First-principles data

Calculations on Nb₃MoS₇Se [P3m1, no. 156] with GFN1-xTB (tight binding) yield a cell volume per atom of 16.7 Å^3/atom.
With PBEsol, we obtain for Li3Ti8O16 [P-4m2] (+3% uniaxial strain along [001]) a cell volume per atom of 10.9 Å^3/atom.